orthorhombic TiSi2 [Fddd], Co_Si by RPBE on r2SCAN geometries => local magnetic moment on Co 1.13 Bohr magnetons
trigonal Ta2C [P-3m1], Co_Ta by PBEsol on r2SCAN geometries => local magnetic moment on Co 0.0 Bohr magnetons
RuTi [Pm-3m], Co on Ru's site by RPBE on r2SCAN geometries => local magnetic moment on Co 1.00 Bohr magnetons
Mo [Im-3m], solute Co on the (110) surface, unreconstructed, with the step along [1-11], on the vicinal (5 4 -1) surface with terraces 11.5 Å wide, one Co per 8.1 Å of step, with Co in place of a top-layer Mo atom at the step's foot by RPBE on rescaled PBEsol geometries => local magnetic moment on Co 1.5 Bohr magnetons